DFT results

Q: What does r2SCAN give for off-center O on W's site in WSi2 (I4/mmm)?
A: The relaxation volume in a 225-site supercell is 1.3 Å³, the shortest defect–Si distance is 1.68 Å, the off-center displacement of the O defect atom is 1.26 Å and the Bader charge of the O defect atom is -1.75 e.

Task: estimate the RPBE result for the Al vacancy on Al-terminated D513 Ni2Al3(10-11) (ideal cut, lowest-energy termination) (remark: the same calculation in r2SCAN missed its lab check on pure metals' adatoms).
Answer: migration energy barrier in the [010] direction 0.27 eV, Arrhenius activation energy for diffusion (formation + migration) in direction [010], stoichiometric material at 300 °C 0.69 eV, migration energy perpendicular to [010] 0.94 eV and diffusion activation energy Q = E_f + E_m across [010], stoichiometric crystal at 300 °C 1.36 eV

Task: estimate the r2SCAN+rVV10 result for the etch step (*O)3SiCl + HF(g) → (*O)2SiClF + *OH (HF breaking the Si-O back bond) on amorphous SiO₂ surface with a coverage of 4.1 OH/nm² (at the silicon atom originally bound to oxygen at 1.61, 1.63 and 1.64 Å and to chlorine at 2.01 Å, with the 1.64 Å bond being cleaved, 1.45 nm² slab model) (remark: one patch of a glass that a learned potential made; one site of one small amorphous model; the surface is metastable, as it has a lower form; charges from the smooth valence density).
Answer: transition-state Bader charge summed over all atoms of the incoming gas -0.09 e and q_Bader summed over the atoms from the gas (adsorbed product state) -0.16 e

Task: estimate the B2GP-PLYP-D3(BJ)//ωB97X-D3(BJ) result for gaseous Si(OEt)⁻ (triplet, anion of: ethoxosilicon) (remark: the singlet is spin-contaminated, so the true gap is probably about twice this).
Answer: ΔE(triplet → singlet) excluding zero-point energy 0.17 eV

Q: What does rev-vdW-DF2 give for Al(N(CH3)2)(dmap) adsorbed on Al/Ni-terminated NiAl(110) (dmap: 1-dimethylamino-2-propoxide)?
A: The shortest Al–Ni bond length between adsorbate and surface is 2.27 Å, the minimum Al-Al bond length between adsorbate and surface is 2.83 Å, the shortest O–Al bond length between adsorbate and surface is 1.99 Å, the shortest N–Al bond length between adsorbate and surface is 2.19 Å, the r_max(C–C), adsorbate-internal bonds is 1.53 Å and the d_Al–O of the adsorbed species is 1.85 Å.

Q: What does PBEsol give for wurtzite AlN with La on 33.3% of the cation sites ((0001) film at +2% biaxial strain, one quasi-random Al32La16N48 cell) (remark: not checked against measurements)?
A: The static dielectric constant in the c-plane, strain-clamped is 16.99 and the static relative permittivity ε_r along c at constant strain is 19.54.

Q: What does PBEsol ΔSCF on r2SCAN+rVV10 geometries give for a Cl atom (bonded to Mo, and to Si of the surface) of intact adsorbed MoO2Cl2 on clean CoSi₂(111) surface with Si–Co–Si trilayer termination (adsorbate coverage of 0.91 per nm²) (remark: its lab check passed, but had no case like this; partly dissociated, with a bond stretched by over 18%)?
A: The chlorine 2p3/2 electron binding energy below the Fermi level after calibration against a single experimental peak is 198.47 eV.

Q: What does RPBE//rev-vdW-DF2 give for the elementary step SiFI* → SiI* + F* at the Co/Si-terminated (100) surface of CoSi?
A: The E_a from the adsorbed reactant is 0.79 eV.

Q: What does PBEsol give for polar orthorhombic (Pca21) Hf0.5Zr0.5O2 with Co on 6.25% of the cation sites and compensating vacancies on 3.12% of the O sites (stress-free, one quasi-random Hf15Zr15Co2O62 cell) (remark: not checked against measurements; the gap is narrow, which makes responses unsure)?
A: The Hill-averaged bulk modulus is 204 GPa and the shear modulus (Voigt–Reuss–Hill average) is 93 GPa.

Q: What does r2SCAN-D4//ωB97X-D3(BJ) give for gaseous Me2NNH2 (name: 1,1-dimethylhydrazine)?
A: The adiabatic ionisation potential (AIP) is 6.97 eV.

Task: estimate the PBEsol ΔSCF on r2SCAN+rVV10 geometries result for a surface Ni atom (bonded to H and 4 Si, and to Si of the adsorbate; 0.2 Å above the adsorbate-free surface's top heavy atom) beside intact adsorbed SiH3 on clean NiSi(010) (Pnma setting, b the shortest axis) (adsorbate coverage of 0.89 per nm²) (remark: its lab check passed, but had no case like this; the thin slab distorts; the surface is metastable, as it has a lower form; at best metastable, as a reacted form is lower).
Answer: Ni 2p3/2 CLS relative to the substrate component -0.49 eV

Q: What does HSE06 on r2SCAN geometries (VASP) give for Si-site Ge at the (111) ISF in cubic Si (Fd-3m) (charge q = 0, vs. the same site in the bulk crystal) (remark: not checked against measurements)?
A: The segregation energy in a hexagonally stacked layer 0.4 Å from the fault centre is -0.010 eV and the segregation energy in a hexagonally stacked layer 2.8 Å from the fault centre is -0.012 eV.